GdAlWO6 in Pc by r2SCAN+U (remark: the magnetic order is undecided) => magnetic moment 0.78 Bohr magnetons per atom